Simulation summary

1. SnCuBiS4 (space group Imma, no. 74): r2SCAN meta-GGA elastic constant (C11) 97.8 GPa, elastic constant (C12) 42.5 GPa, elastic constant (C13) 51.6 GPa, elastic constant (C22) 118 GPa, elastic constant (C23) 56.6 GPa, elastic constant (C33) 95.7 GPa
2. Cs2PdSeS (space group Imm2): r²SCAN+rVV10 shifted to the HSE06 gap calculated onset above band gap 0.67 eV, onset of direct absorption at 10 per μm 3.07 eV, direct absorption at 589 nm 0.00 per μm, efficiency of an ideal solar cell 0.5 μm thick by direct absorption 6.5 %
3. Sc5BSe4 (space group I4/m, no. 87): r2SCAN meta-GGA states at the Fermi level per eV per atom of its element (Sc 3d) 0.66, states at the Fermi level per eV per atom of its element (B 2p) 0.080, states at the Fermi level per eV per atom of its element (Se 4p) 0.044
4. Mg2AuAlSe4 (space group I-42m): r²SCAN+rVV10 gap slope with pressure 68.9 meV/GPa, calculated gap slope with log volume -4.09 eV, calculated least direct gap slope with log volume -4.04 eV, hydrostatic bulk modulus 59.3 GPa
5. AlCu5Pd4 (space group P-1, no. 2): r2SCAN meta-GGA states at the Fermi level 0.26 per eV per atom
6. Rb2VCl5F (space group I4mm): r²SCAN+U+rVV10 electron mass (in the ab plane) 7.8 m_e, electron mass (along c) 4.4 m_e
7. AuRb5O2Te (space group P4/mmm, no. 123): r²SCAN+rVV10 volume 33.1 Å³/atom
8. Ni8ZnP2 (space group P-1): r2SCAN meta-GGA mean Bader charge (Ni) 0.04 e, mean Bader charge (Zn) 0.31 e, mean Bader charge (P) -0.31 e
9. AcSbS (space group P4/nmm, no. 129): r²SCAN+rVV10 interband ε2 (3 eV) 2.8, interband ε2 (5 eV) 8.5
10. RuSi (space group P2_1/c, no. 14): r2SCAN meta-GGA nearest neighbours (Ru–Si) 2.42 Å
11. AlPt5Sc (space group P4/mmm, no. 123): r2SCAN meta-GGA plasma frequency 4.82 eV, rms Fermi velocity 4.94 ×10⁵ m/s, resistivity times mean free path 12.0 ×10⁻¹⁶ Ω m², lowest plasma frequency 3.99 eV, highest plasma frequency 5.19 eV, resistivity times mean free path along best axis 11.2 ×10⁻¹⁶ Ω m²
12. FeRb2IF6 (space group I4/mmm, no. 139): r²SCAN+U volume 20.8 Å³/atom
13. Bi2CaO4 (space group R-3m, no. 166): r²SCAN + spin-orbit coupling valence spin splitting 0.00 meV, valence spin splitting coefficient α 0.00 eV Å, conduction spin splitting 0.00 meV, conduction spin splitting coefficient α 0.00 eV Å
14. Nb2PmCs3O8 (space group P-3m1, no. 164): r2SCAN meta-GGA distance to the next valence band 0.00 eV
15. Zn2Pt3La (space group P6/mmm, no. 191): r2SCAN meta-GGA electrons per atom (filled shells, La 5d) 2.2, band centre from the Fermi level (filled shells, La 5d) -3.23 eV, electrons per atom (filled shells, La 4f) 0.2, band centre from the Fermi level (filled shells, La 4f) -2.40 eV, electrons per atom (filled shells, Pt 5d) 9.1, band centre from the Fermi level (filled shells, Pt 5d) -3.52 eV
16. Pt2LaGe2 (space group P4/nmm, no. 129): r2SCAN meta-GGA states at the Fermi level 0.53 per eV per atom
17. Sr2SnO9P2 (space group C2/c, no. 15): r2SCAN meta-GGA electron density of states mass 0.68 m_e, effective density of conduction states at 300 K 1.4e+19 per cm³, distance to the next conduction band 2.27 eV, hole mass 6.7 m_e, hole density of states mass 7.5 m_e, effective density of valence states at 300 K 5.2e+20 per cm³
18. Ga2SrBa2Si2 (space group Immm, no. 71): r2SCAN meta-GGA width of hyperbolic range 0.30 eV, mean interband ε2 from 800 to 2500 nm 11
19. BiAg2CsCl6 (space group R3, no. 146): r²SCAN shifted to the HSE06 gap + spin-orbit coupling onset of direct absorption at 1 per μm 2.98 eV, calculated onset above band gap 0.03 eV, onset of direct absorption at 10 per μm 3.75 eV, direct absorption at 589 nm 0.00 per μm, efficiency of an ideal solar cell 0.5 μm thick by direct absorption 4.7 %
20. Ni3MgB2 (space group P6_422, no. 181): r2SCAN meta-GGA colour CIELAB (L*) 77, colour CIELAB (a*) 4, colour CIELAB (b*) 9, colour CIELAB (C*) 9
21. La4GeAs2S (space group P2/m, no. 10): r²SCAN+rVV10 interband ε2 (0.5 eV) 24, interband ε2 (0.75 eV) 18, interband ε2 (1 eV) 12, interband ε2 (1.25 eV) 9.7, interband ε2 (1.5 eV) 8.9, interband ε2 (2 eV) 7.8
22. Al4IrRuNi2 (space group R-3m, no. 166): r2SCAN meta-GGA interband ε2 (0.5 eV) 44, interband ε2 (0.75 eV) 31, interband ε2 (1 eV) 21, interband ε2 (1.25 eV) 17, interband ε2 (1.5 eV) 15, interband ε2 (2 eV) 13
23. ZrGa2Sr3O8 (space group P-3m1, no. 164): r2SCAN meta-GGA nearest neighbours (Ga–O) 1.75 Å, nearest neighbours (Zr–O) 2.07 Å, nearest neighbours (Sr–O) 2.24 Å
24. BaAg2As2 (space group I4/mmm): r2SCAN meta-GGA permittivity at 633 nm (ε1) 5.7, permittivity at 633 nm (ε2) 12